First-principles data

| Crystal | Symmetry | Method | Electronic density of states near the Fermi level (within about 0.2 eV) [states/eV per atom] |
|---|---|---|---|
| MoRu5 | Cmmm | vdW-DF2 | 1.299 |